Simulation summary

Within r2SCAN with a full core hole, the O atom (of those within 4 Å) whose 1s level changes most at an O vacancy (charge +2) in InGaZnO$_{4}$ (amorphous) (remark: such values missed their lab check; a learned potential made the glass; some sites include a lasting rearrangement of the glass) is found to have an O K-edge onset (σ = 0.25 Mb, 1 eV broadening, calibrated to expt. ZnO peak, avg. of 64 sites) of 531.90 eV, a minimum O K-edge absorption onset over 64 sites (cross-section threshold 0.25 Mb, 1 eV broadening, calibrated to the measured ZnO peak) of 531.01 eV, a 64-site maximum of the O K-shell photoabsorption threshold E$_{th}$ (0.25 Mb crossing, 1 eV smearing, calibrated to the experimental ZnO peak position) of 532.91 eV, a 1σ spread in the O K-edge onset energy across 64 sites of 0.44 eV, an onset energy of oxygen K-shell absorption (0.25 Mb crossing, 1 eV spectral broadening, calibrated with the measured ZnO peak, average of the 3 atoms with bonds to 2 Ga and 2 Zn) of 532.07 eV and an onset energy of oxygen K-shell absorption (0.25 Mb crossing, 1 eV spectral broadening, calibrated with the measured ZnO peak, average of the 4 atoms with bonds to 2 In and 1 Ga) of 531.50 eV.